Computed values

When a Zn atom (bonded to 4 O at 1.88 to 2.12 Å) in amorphous InZnO_x (In/Zn = 1/5) (defect-free, melt-quenched sample 6) is calculated with HSE06 on r2SCAN geometries (remark: such values missed their lab check; a learned potential made the glass), the quadrupole coupling C_Q of ⁶⁷Zn is -28.1 MHz.
When a Zn atom (bonded to 3 O; 3.53 Å from the defect) at an O vacancy holding two H (charge 0; as two H on metals; the missing O was bonded to 4 Zn; nearest metals Zn at 2.0 Å, Zn at 2.1 Å, Zn at 2.4 Å, Zn at 2.8 Å and Zn at 2.9 Å) in amorphous GaZnO_x (Ga/Zn = 1/5) is calculated with HSE06 on r2SCAN geometries (remark: such values missed their lab check; a learned potential made the glass; includes a lasting rearrangement of the glass), the quadrupole coupling C_Q of ⁶⁷Zn is 51.8 MHz.